CdHgTiSe4 in I-4, #82 by TM => formation energy per atom -0.5 eV/atom
MoReS2Te2 in Imm2, #44, (001) in-plane biaxial strain of -0.8% by DFT (PBEsol) => atomic volume 21 Å³/atom
LaAuO3 in Ama2, #40, in the LaCuO3 lattice by SevenNet-l3i5 (machine-learned potential) => VRH shear modulus G 45.53 GPa, aggregate Young's modulus Y (VRH) 122.8 GPa, Poisson's ratio (Hill) 0.349, longitudinal wave speed cL in a polycrystal 4.668 km s⁻¹, speed of sound (shear waves, polycrystal) 2.249 km s⁻¹, Debye temperature ΘD from the average sound velocity 311.1 K
NaMg5 in P6/mmm, #191 by DFT (PBEsol) (remark: without LO-TO splitting) => highest phonon wavenumber at q = 0 (without LO–TO splitting) 309 cm⁻¹
Zn2GePbAs4 in I-42m, #121 by DFT (PBEsol) => atomic volume 24 Å³/atom
Fe9Co2Pd in P4/mmm, #123 by EAM (force field) (remark: without LO-TO splitting) => highest phonon wavenumber at q = 0 (without LO–TO splitting) 314 cm⁻¹
ScGaO3 in P63/mmc, #194 by DFT (PBEsol) => computed energy band gap 2.1 eV
Ga2AlP3 in Cm, #8, external pressure of 4 GPa by PBEsol+D3 => directionally averaged hole effective mass (harmonic mean) 0.323 m0
WNb in R-3m by r2SCAN meta-GGA => mass per unit volume 13.24 g/cc, average nearest-neighbor distance 2.803 Å, a-axis lattice constant 2.803 Å, c 15.30 Å, minimum nearest-neighbour distance for W 2.803 Å
Mo2CoPtAl8 in R3, #146 by r2SCAN meta-GGA => atomic volume 15 Å³/atom
sodium metaniobate in P4mm, #99, [001]–[110] shear strain: +5.4% by DFT (PBEsol) (remark: doubtful) => directionally averaged hole effective mass (harmonic mean) 1.591 m0
LiTiRhSn in F-43m by DFT-LDA (remark: without LO-TO splitting) => highest phonon wavenumber at q = 0 (without LO–TO splitting) 421 cm⁻¹